{"compound": "Pt2Bi3Te", "space_group": "P-3", "system": "Pd substituting for Pt (next to 6 Bi), 1 in 12", "method": "r²SCAN+SOC", "remark": "doubtful", "density of states N(E) averaged over approximately EF ± 0.4 eV [states/eV per atom]": 0.465}
{"compound": "Pt3ZnSb2", "space_group": "Cmcm", "method": "GGA-PBEsol", "density of states N(E) averaged over approximately EF ± 0.4 eV [states/eV per atom]": 0.387, "arithmetic mean of the Voigt and Reuss shear moduli [GPa]": 39.83, "Young's modulus E in the Hill approximation [GPa]": 109.0, "Poisson's ratio (Hill)": 0.368, "longitudinal sound velocity vl (polycrystalline) [km/s]": 3.833, "isotropic aggregate VS [km/s]": 1.750}
{"compound": "Zn2AlTe4", "space_group": "No. 111", "system": "Mn incorporated on the Zn sublattice (MnZn), 1 in 8", "method": "GGA-PBEsol", "density of states N(E) averaged over approximately EF ± 0.4 eV [states/eV per atom]": 0.449, "spin polarization around the Fermi energy [%]": 20.58, "total spin magnetic moment of the cell [Bohr magnetons]": 2.457, "largest on-site spin moment [Bohr magnetons]": 3.398}
{"compound": "Nb3Rh", "space_group": "No. 123", "system": "neutral missing Nb atom (VNb) (next to 8 Nb), 32-atom cell", "method": "HSEsol", "density of states N(E) averaged over approximately EF ± 0.4 eV [states/eV per atom]": 0.673}
{"compound": "AgCu3", "space_group": "No. 123", "method": "HSE06 hybrid DFT", "density of states N(E) averaged over approximately EF ± 0.4 eV [states/eV per atom]": 0.232}
{"compound": "Pt3Sn2", "space_group": "No. 63", "method": "rev-vdW-DF2", "density of states N(E) averaged over approximately EF ± 0.4 eV [states/eV per atom]": 0.396}
{"compound": "A15 Mo3Al", "space_group": "Pm-3n", "system": "Co substituting for Mo, 16.7% Co", "method": "r²SCAN+SOC", "density of states N(E) averaged over approximately EF ± 0.4 eV [states/eV per atom]": 0.582, "total spin magnetic moment of the cell [Bohr magnetons]": 1.534, "largest on-site spin moment [Bohr magnetons]": 1.446, "largest single-atom μ_orb (magnitude) [Bohr magnetons]": 0.057}
{"compound": "Y2Pt4Ge3Si", "space_group": "No. 115", "system": "neutral H interstitial (H_{i}), 30-atom cell", "method": "r²SCAN+D3(BJ)-ATM", "density of states N(E) averaged over approximately EF ± 0.4 eV [states/eV per atom]": 0.357}
{"compound": "CaGe3", "space_group": "I4/mmm", "method": "GGA-PBEsol", "remark": "doubtful", "density of states N(E) averaged over approximately EF ± 0.4 eV [states/eV per atom]": 0.397}
{"compound": "NiAs-type AlAs", "space_group": "No. 194", "method": "HSE06 hybrid DFT", "remark": "doubtful", "density of states N(E) averaged over approximately EF ± 0.4 eV [states/eV per atom]": 0.183}
{"compound": "TiGe2", "space_group": "No. 11", "method": "GGA-PBEsol", "remark": "doubtful: the average over energy may be far from the value at the Fermi level itself, and can even change the other way", "density of states N(E) averaged over approximately EF ± 0.4 eV [states/eV per atom]": 0.388}
{"compound": "HfTiAs", "space_group": "No. 139", "method": "GGA-PBEsol", "density of states N(E) averaged over approximately EF ± 0.4 eV [states/eV per atom]": 0.546, "arithmetic mean of the Voigt and Reuss shear moduli [GPa]": 75.15, "Young's modulus E in the Hill approximation [GPa]": 194.0, "elastic stiffness coefficient c11 [GPa]": 218.2, "elastic stiffness coefficient c12 [GPa]": 137.5, "elastic stiffness coefficient c13 [GPa]": 99.32}
{"compound": "Fe4Rh4Ni5", "space_group": "P-1", "method": "HSE06 hybrid DFT", "density of states N(E) averaged over approximately EF ± 0.4 eV [states/eV per atom]": 0.330, "spin polarization around the Fermi energy [%]": -35.11, "largest on-site spin moment [Bohr magnetons]": 3.513}
{"compound": "Y4N3", "space_group": "No. 221", "method": "BLYP", "density of states N(E) averaged over approximately EF ± 0.4 eV [states/eV per atom]": 0.344}
{"compound": "ZnGa5O8", "space_group": "I-4m2", "system": "neutral O vacancy (next to 3 Ga and 1 Zn), 28-atom cell", "method": "HSE03", "density of states N(E) averaged over approximately EF ± 0.4 eV [states/eV per atom]": 0.089}
{"compound": "Y4SeS2", "space_group": "No. 166", "system": "Br incorporated on the S sublattice (BrS), 1 in 8", "method": "HISS", "density of states N(E) averaged over approximately EF ± 0.4 eV [states/eV per atom]": 0.445}
{"compound": "Mg4Sc3Ag", "space_group": "No. 123", "system": "Cd incorporated on the Sc sublattice (CdSc) (14-fold site), 1 in 12", "method": "MS-B86bl", "density of states N(E) averaged over approximately EF ± 0.4 eV [states/eV per atom]": 0.733}
{"compound": "Ti4ZnInN2", "space_group": "No. 187", "system": "neutral Ti self-interstitial (Ti_{i}), 32-atom cell", "method": "r2SCAN meta-GGA", "density of states N(E) averaged over approximately EF ± 0.4 eV [states/eV per atom]": 0.505}
{"compound": "diamond-cubic Ge", "system": "Cd on a lattice site (CdGe), 1 in 32", "method": "GGA-PBEsol", "density of states N(E) averaged over approximately EF ± 0.4 eV [states/eV per atom]": 0.175}
{"compound": "Ta12RhAuSb2", "space_group": "No. 25", "method": "HSE06 hybrid DFT", "density of states N(E) averaged over approximately EF ± 0.4 eV [states/eV per atom]": 0.577, "alloy formation enthalpy from the P-4m2 parent compounds Ta6RhSb and Ta6AuSb [meV per atom]": -4.987}
{"compound": "HfTaNbC3", "space_group": "No. 156", "system": "Si incorporated on the C sublattice (SiC) (site 5 of 6), 1 in 24", "method": "AM05", "density of states N(E) averaged over approximately EF ± 0.4 eV [states/eV per atom]": 0.350}
{"compound": "Mg4IrCu", "space_group": "No. 123", "method": "optB88-vdW", "density of states N(E) averaged over approximately EF ± 0.4 eV [states/eV per atom]": 0.273}
{"compound": "TaTi5O12", "space_group": "No. 12", "method": "r²SCAN+D3(BJ)", "density of states N(E) averaged over approximately EF ± 0.4 eV [states/eV per atom]": 0.470}
{"compound": "Zr2Fe3Ni", "space_group": "No. 194", "method": "HISS", "remark": "doubtful: the run may have ended in a false, metastable or unconverged electronic or spin state", "density of states N(E) averaged over approximately EF ± 0.4 eV [states/eV per atom]": 0.496, "spin polarization around the Fermi energy [%]": 9.03, "largest on-site spin moment [Bohr magnetons]": 3.069}
{"compound": "Hf5Mo5Ge6", "space_group": "No. 150", "system": "neutral missing Mo atom (VMo) (13-fold site), 32-atom cell", "method": "DFT-LDA", "density of states N(E) averaged over approximately EF ± 0.4 eV [states/eV per atom]": 0.660}
{"compound": "Nb3Ru4In", "space_group": "No. 166", "method": "r²SCAN+rVV10+SOC", "density of states N(E) averaged over approximately EF ± 0.4 eV [states/eV per atom]": 0.975}
{"compound": "Nb4CoPtAl6", "space_group": "P-3m1", "method": "MS-PBEl", "density of states N(E) averaged over approximately EF ± 0.4 eV [states/eV per atom]": 0.547}
{"compound": "Ti2Sb2TeSe", "space_group": "No. 44", "method": "SCAN+rVV10", "density of states N(E) averaged over approximately EF ± 0.4 eV [states/eV per atom]": 0.295}
{"compound": "Ca2Rh3NiGa4", "space_group": "No. 115", "method": "r2SCAN meta-GGA", "density of states N(E) averaged over approximately EF ± 0.4 eV [states/eV per atom]": 0.376}
{"compound": "BiRu3O6", "space_group": "No. 146", "system": "Pb incorporated on the Ru sublattice (PbRu) (site 2 of 3), 1 in 9", "method": "GGA-PBEsol", "density of states N(E) averaged over approximately EF ± 0.4 eV [states/eV per atom]": 0.610}
{"compound": "ZrTa2Ir9", "space_group": "P4/mmm", "method": "BEEF-vdW", "density of states N(E) averaged over approximately EF ± 0.4 eV [states/eV per atom]": 0.516}
{"compound": "Zr4ZnN3", "space_group": "No. 194", "method": "GGA-PBEsol", "density of states N(E) averaged over approximately EF ± 0.4 eV [states/eV per atom]": 0.424}